| Formula | Case | Theory | Remark | Result |
|---|---|---|---|---|
| the gas-phase reaction Sc(SiH3)3 → Sc(SiH3)2 + SiH3 | - | a collision-limit estimate on CCSD(T)//PBE0-D3(BJ) | not checked against measurements; the program warned about an electronic state | log10 of an upper bound on the high-pressure rate constant in s⁻¹ (200 °C) -7.8; log10 of an upper bound on the high-pressure rate constant in s⁻¹ (300 °C) -3.3; log10 of an upper bound on the high-pressure rate constant in s⁻¹ (400 °C) -0.1 |
| gas-phase reaction LaCp2(tBu) → LaCp2 + tBu | - | a collision-limit estimate on r²SCAN-D4//PBE0-D3(BJ) | not checked against measurements | log10 of an upper bound on the high-pressure rate constant in s⁻¹ (200 °C) -1.1; log10 of an upper bound on the high-pressure rate constant in s⁻¹ (300 °C) 2.7; log10 of an upper bound on the high-pressure rate constant in s⁻¹ (400 °C) 5.5 |
| the gas-phase reaction TiCl(OMe)3 → Ti(OMe)3 + Cl | - | a collision-limit estimate on CCSD(T)//PBE0-D3(BJ) | not checked against measurements | log10 of an upper bound on the high-pressure rate constant in s⁻¹ (200 °C) -28.2; log10 of an upper bound on the high-pressure rate constant in s⁻¹ (300 °C) -20.1; log10 of an upper bound on the high-pressure rate constant in s⁻¹ (400 °C) -14.5 |
| gas-phase reaction Cu(Me-amd) → Cu + Me-amd | Me-amd: N,N'-dimethylacetamidinato | a collision-limit estimate on r²SCAN-D4//PBE0-D3(BJ) | not checked against measurements | log10 of an upper bound on the high-pressure rate constant in s⁻¹ (400 °C) -2.5 |
| gas-phase reaction NiCl2(py) → NiCl2 + pyridine | py: pyridine | a collision-limit estimate on CCSD(T)//PBE0-D3(BJ) | not checked against measurements; the program warned about an electronic state | log10 of an upper bound on the high-pressure rate constant in s⁻¹ (200 °C) 1.8; log10 of an upper bound on the high-pressure rate constant in s⁻¹ (300 °C) 4.5; log10 of an upper bound on the high-pressure rate constant in s⁻¹ (400 °C) 6.4 |
| gas-phase reaction NbCl5(NH3) → NbCl5 + NH3 | - | a collision-limit estimate on ωB97M(2)//PBE0-D3(BJ) | not checked against measurements | log10 of an upper bound on the high-pressure rate constant in s⁻¹ (200 °C) 4.9; log10 of an upper bound on the high-pressure rate constant in s⁻¹ (300 °C) 7.0; log10 of an upper bound on the high-pressure rate constant in s⁻¹ (400 °C) 8.4 |
| the gas-phase reaction LaCp2(NCO) → LaCp2 + NCO | - | a collision-limit estimate on ωB97M(2)//PBE0-D3(BJ) | not checked against measurements | log10 of an upper bound on the high-pressure rate constant in s⁻¹ (200 °C) -38.4; log10 of an upper bound on the high-pressure rate constant in s⁻¹ (300 °C) -28.4; log10 of an upper bound on the high-pressure rate constant in s⁻¹ (400 °C) -21.4 |
| gas-phase reaction Hf(SiH3)4 → Hf(SiH3)3 + SiH3 | - | a collision-limit estimate on ωB97M(2)//PBE0-D3(BJ) | not checked against measurements | log10 of an upper bound on the high-pressure rate constant in s⁻¹ (400 °C) -1.2 |
| gas-phase reaction TiI(OMe)3 → Ti(OMe)3 + I | - | a collision-limit estimate on ωB97M(2)//PBE0-D3(BJ) | not checked against measurements | log10 of an upper bound on the high-pressure rate constant in s⁻¹ (200 °C) -13.8; log10 of an upper bound on the high-pressure rate constant in s⁻¹ (300 °C) -8.4; log10 of an upper bound on the high-pressure rate constant in s⁻¹ (400 °C) -4.5 |
| gas-phase reaction Mo(CO)5(PH3) → Mo(CO)4(PH3) + CO | - | a collision-limit estimate on r²SCAN-D4//PBE0-D3(BJ) | not checked against measurements | log10 of an upper bound on the high-pressure rate constant in s⁻¹ (200 °C) -1.0; log10 of an upper bound on the high-pressure rate constant in s⁻¹ (300 °C) 2.3; log10 of an upper bound on the high-pressure rate constant in s⁻¹ (400 °C) 4.7 |
| the gas-phase reaction IrCp(CO)(SMe2) → IrCp(SMe2) + CO | - | a collision-limit estimate on ωB97M-V//PBE0-D3(BJ) | not checked against measurements; a ground state's spin is unsure | log10 of an upper bound on the high-pressure rate constant in s⁻¹ (400 °C) -2.7 |
| the gas-phase reaction AlMeCl2(NH3) → AlMeCl2 + NH3 | - | a collision-limit estimate on ωB97M(2)//PBE0-D3(BJ) | not checked against measurements | log10 of an upper bound on the high-pressure rate constant in s⁻¹ (200 °C) 3.1; log10 of an upper bound on the high-pressure rate constant in s⁻¹ (300 °C) 5.6; log10 of an upper bound on the high-pressure rate constant in s⁻¹ (400 °C) 7.4 |
| gas-phase reaction AlMeCl2(C2H4) → AlMeCl2 + C2H4 | - | a collision-limit estimate on ωB97M(2)//PBE0-D3(BJ) | not checked against measurements | log10 of an upper bound on the high-pressure rate constant in s⁻¹ (200 °C) 13.0 |